Computed values

Task: estimate the r2SCAN result for D03 triiron aluminide (1 1 0).
Answer: work function 4.75 eV

Task: estimate the r2SCAN result for LaRh3B2 (10-11) [P6/mmm].
Answer: work function 3.32 eV